When tetragonal LiAgO (P-42m, no. 111) is calculated with HSEsol, the calculated widest gap near the Fermi level is 1.915 eV and the calculated gap between filled and empty levels is 1.915 eV.
When a neutral N interstitial in Ta2NbN3 (P-62c) (36-atom cell) is calculated with r2SCAN, the density of states within about 0.4 eV of the Fermi level is 0.086 states/eV per atom.
We ran PBE on a neutral N vacancy (site 2 of 3) in monoclinic Al2B3N5 (C2, no. 5) (30-atom simulation cell) and found that its net spin moment of the cell is 0.999 μB and its largest spin moment on one atom is 0.181 μB.
When cubic Cs2CdHgBr6 (Fm-3m, no. 225) is calculated with HSE06, the calculated band gap is 0.65 eV.
We ran rev-vdW-DF2 on NbWSe3Te (P3m1) and found that its lattice constant a is 3.435 Å and its lattice constant c is 13.11 Å.
When a sheet of rhombohedral Sb2Se3 (R-3m) (3 layers) is calculated with HSE06+D3(BJ), the calculated smallest direct gap is 0.382 eV. When bulk Sb2Se3 (phase not stated) is measured, the smallest direct gap is 1.17 eV (polycrystal, stoichiometric).
We ran PBE on the (100) orthorhombic Ni3Fe surface (Pmmn, no. 59) (4.0-Å-thick slab) and found that its work function is 4.65 eV.
When a (111)-oriented film of TiH2 (~8 Å thick, outermost H replaced by F) is calculated with PBE, the height between the outermost atoms is 7.649 Å and the distance from a replaced site to the nearest atom of the rest of the film is 2.163 Å.